Computed values

Ir₂YB₂(010) slab (space group Fddd), thickness t = 6.9 Å
functional: r²SCAN+SOC
calculated VBM–CBM gap: 0.0 eV

AlCuNiNb(110) slab (space group F4̄3m), thickness t = 4.2 Å
functional: MGGAC
calculated VBM–CBM gap: 0.0 eV

AlInAuCuTe₄ (space group I4̄)
functional: GGA-PBEsol
calculated VBM–CBM gap: 0.0 eV

IrHf₂Si₂ (space group P4/mbm)
functional: r²SCAN
calculated VBM–CBM gap: 0.0 eV

In₂CaTe₂S₂ (space group C2)
functional: HSE
calculated VBM–CBM gap: 2.4 eV

Fe₄ScAs₂(100) slab (space group P4₂/mnm), thickness t = 6.9 Å
functional: HSE
calculated VBM–CBM gap: 0.0 eV

roterbärite (BiPdCuSe₃), (001) surface, thickness t = 20.0 Å
functional: HSE
calculated VBM–CBM gap: 1.3 eV

BiF₃(001) slab (space group Cmcm), thickness t = 10.9 Å
functional: HISS+SOC
calculated VBM–CBM gap: 5.9 eV

Ni₂Pd₁₃ (space group P1̄)
functional: HISS
calculated VBM–CBM gap: 0.0 eV

In₂Hf(001) slab (space group I4₁/amd), thickness t = 6.7 Å
functional: GGA-PBEsol
calculated VBM–CBM gap: 0.0 eV

AlAgSr₂(010) slab (space group P2₁/m), thickness t = 9.3 Å
functional: r²SCAN
calculated VBM–CBM gap: 0.0 eV

ZnCdMg₂O₄(100) slab (space group I4̄2m), thickness t = 4.7 Å
functional: r²SCAN+D3(BJ)-ATM
calculated VBM–CBM gap: 0.3 eV